r2SCAN+D3(BJ) predicts that hexagonal VS2 [P63mc] (remark: doubtful) has a formation enthalpy of -1.10 eV per atom.
r2SCAN meta-GGA gives orthorhombic InSc3N4 [Pmmm] a calculated lowest direct band-gap energy E_dir of 1.126 eV.